BaIn2As2 [P6_3/mmc, #194]
functional: r²SCAN+rVV10
computed VBM–CBM gap: 0.00 eV